DFT results

Task: estimate the harmonic transition-state theory on r2SCAN+rVV10//rev-vdW-DF2 result for the loss of CH2CHCH2 from Al(CH3CH(CH2)CH3)(CH2CHCH2)* to give Al(CH3CH(CH2)CH3)* and CH2CHCH2* on the Al-terminated (100) surface of NiAl (remark: the same calculation in rev-vdW-DF2 missed its lab check on barriers).
Answer: base-10 logarithm of the forward reaction rate constant in s⁻¹ at 200 °C 6.5, base-10 logarithm of the forward reaction rate constant in s⁻¹ at 300 °C 7.7, base-10 logarithm of the forward reaction rate constant in s⁻¹ at 400 °C 8.5 and log10(k_rev/s⁻¹) at 300 °C, per site at unit coverages 1.2

Q: What does rev-vdW-DF2 give for Si(OEt)4 adsorbed on bare Ta(110) (molecularly adsorbed at 0.81 per nm²) (remark: at best metastable, as a reacted form is lower in r2SCAN+rVV10)?
A: The closest bonding distance of adsorbate O to surface Ta is 2.10 angstrom.

Q: What does r²SCAN give for Ge on the Zn site in MgSe4Zn3 (space group P-43m, cubic) (atomically ordered alloy)?
A: The no. of unpaired e⁻ (charge +2) is 0.0, the no. of unpaired e⁻ (charge +1) is 1, the no. of unpaired e⁻ (charge 0) is 0.0 and the μ_Ge in the PAW sphere at defect charge state q = +1 is 0.16 μ_B.

Q: What does r2SCAN+rVV10 with HSE06 band edges + a hydrogenic model with r2SCAN's band mass give for Mg on the Bi site in rhombohedral bismuth selenide (space group R-3m, rhombohedral) (remark: spin-orbit coupling matters here, and is left out; this method missed its lab check)?
A: The charge-state transition level (0/−) referenced to the VBM is 0.00 eV and the charge-state transition level (0/−) under the CBM is 0.81 eV.

Task: estimate the DD-PBE0 on HSE06 geometries result for Hf on Si's site next to S on O's site in α-quartz SiO2 (space group P3221) (charge +3, spin 1/2, about C1 symmetry, nucleus: Hf with 6 O at 1.89 to 2.56 Å, part of the defect, 3.84 Å from the atom with the most spin) (remark: the isotropic part lacks core polarization).
Answer: isotropic hyperfine coupling constant of ¹⁷⁷Hf -0.84 MHz and ¹⁷⁷Hf dipolar HFC A_dip (A∥ = A_iso + 2A_dip) 0.17 MHz

Q: What does r2SCAN+rVV10 give for C-doped BaZrO3 perovskite (1 C replacing Zr per 8 f.u.) (relaxed to zero stress, R3m symmetry) (remark: not checked against measurements; its symmetry isn't settled)?
A: The effective CN of Zr atoms is 5.5, the maximum deviation of zirconium from its ideal crystallographic position is 0.16 angstrom, the mean distance between carbon and its coordinating neighbours is 1.293 angstrom, the length of the shortest bond to any carbon atom is 1.293 angstrom, the effective CN of C atoms is 3 and the maximum deviation of carbon from its ideal crystallographic position is 1.17 angstrom.

Q: What does r²SCAN give for polar orthorhombic Hf0.25Zr0.75O2 (space group 29) with cation-site La at 6.25% and compensating O vacancies on 1.56% of the O sublattice (stress-free, one Zr23Hf7La2O63 SQS, homogeneous ferroelectric reversal, oxygen shifting across the cation planes via the Pbcm phase) (remark: the same calculation in r2SCAN+rVV10 missed its lab check; real films switch at far lower fields)?
A: The theoretical intrinsic coercivity from the steepest slope of the polarization-reversal path, forward is 16.3 MV/cm and the intrinsic coercive field for backward switching, from the steepest slope of the energy path is 15.5 MV/cm.

Task: estimate the PBE0-D3(BJ)/SMD//B3LYP-D4 result for the scission of the Si–O bond in the borosilicate glass model cluster Si(OH)3-OB(OH)2 by aqueous H2PO4⁻ (associative pathway, 3 additional explicit waters, etchant concentration 1 mol/L) (remark: this method missed its lab check).
Answer: Δ‡G at 25 °C (greatest increase from the reactants or any preceding local minimum) 52.9 kJ mol⁻¹ and base-10 logarithm of the per-bond Eyring rate in s⁻¹ at 25 °C and an etchant concentration of 1 mol L⁻¹ 3.5

Task: estimate the LC-ωPBE-D3(BJ)/SMD//B3LYP-D4 result for the oxidation of the Ge–Si bond in GeH(SiH3)2-SiH3 (a cluster model of SiGe) by aqueous H2O2 in the presence of F⁻ (nonconcerted oxidation, 3 additional explicit H₂O, 1 M preformed etchant complex) (remark: this method missed its lab check).
Answer: Gibbs energy change ΔG for forming the prereaction complex from the separated reactants at 25 °C 24.7 kJ mol⁻¹, ΔG of TS1 for Si-F bond formation at 25 °C with respect to the separate reactants 53.1 kJ mol⁻¹, free energy ΔG_int at 25 °C of the reaction intermediate prior to bond scission relative to the free reactants 49.9 kJ mol⁻¹, Gibbs energy of the second transition state relative to the separated reactants (Ge-O forms, Si-O forms, Ge-Si breaks, O-O breaks and H transfer, 25 °C) 133.8 kJ/mol and free energy of the product complex with respect to the isolated reactants at 25 °C -389.9 kJ mol⁻¹

Q: What does HISS + transition-state theory with r2SCAN prefactors give for interstitial hydrogen in amorphous indium gallium zinc oxide (In:Ga:Zn = 1:4:1) (independent structural model 5 with 174 atoms) (remark: a learned potential made the glass; the activation energy is too high, to judge by measurements)?
A: The Arrhenius pre-exponential of the diffusivity as log10(D_0 in cm²/s), q = +1, T = 100–400 °C is -0.7.

Task: estimate the r²SCAN result for Zn at the Σ3 (111)[1-10] symmetric tilt grain boundary in fcc Rh (substituting for Rh on the boundary plane, one solute atom per 0.75 nm²) (remark: this method missed its lab check).
Answer: energy change on moving the solute from a substitutional site in bulk Rh to the segregation site -0.10 eV

Q: What does r²SCAN give for zinc sulfide (10-10) (space group P63mc, hexagonal) (wurtzite-type, 19.8 Å slab model cut between layers spaced 2.20 Å apart, zinc and sulfur in both surface layers, geometry optimized in the (1×1) cell, zinc atom lying 0.65 Å deeper than the outermost atom)?
A: The z − z_bulk (z along the outward surface normal) is -0.52 angstrom, the in-plane displacement from the bulk position is 0.34 angstrom, the Bader charge is 0.90 e and the minimum Zn-S distance is 2.201 angstrom.